First-principles data

* rock-salt AgBr: DFT-PBEsol theoretical bandgap 0.50 eV [experimental value: band gap = 2.6 eV (optical excitation energy)]
* ZrIrP (10-10) surface in #189, 5.5 Å film: r2SCAN+SOC theoretical bandgap 0.00 eV
* Fe5Ni in #12: DFT-HSE06 (remark: not the ground state) theoretical bandgap 0.00 eV
* CsKAs3 in #69: DFT-HSE06 theoretical bandgap 0.84 eV
* Sc2GeBr2 in #12: HSE06+D3(BJ) theoretical bandgap 0.32 eV
* Ge3SSeTe (010) surface in #8, 4.0 Å film: DFT-HSE06 theoretical bandgap 1.54 eV
* ZrPb in Pnma: DFT-HSE06 theoretical bandgap 0.00 eV
* MgTiAuAg (110) surface in #216, 6.8 Å film: r2SCAN+rVV10 theoretical bandgap 0.00 eV